Simulation summary

Hf3Si4C7 [No. 160], in the Ti3Si4C7 lattice by r2SCAN -> avg. NN distance r_NN 1.901 angstrom, avg. NN distance at the Hf site (4 neighbors) 2.056 angstrom
rhombohedral BaTiO3, +3% equibiaxial strain in (10-10), other strain components zero by r2SCAN -> avg. NN distance r_NN 2.046 angstrom, shortest bond length from Ba to its first coordination sphere 2.780 angstrom, d_max from Ba to its first coordination shell 3.032 angstrom
BaCaAuAs [No. 216], in the BaCaAuSb lattice by r2SCAN -> avg. NN distance r_NN 3.429 angstrom, avg. NN distance at the As site (8 neighbors) 3.429 angstrom
CdP4 [No. 14], in the MgP4 lattice by r2SCAN -> avg. NN distance r_NN 2.258 angstrom, avg. NN distance at the Cd site (6 neighbors) 2.732 angstrom